First-principles data

Task: estimate the PBEsol result for TiNb2RuN2 (Imm2, #44).
Answer: volume 12.2 Å³ per atom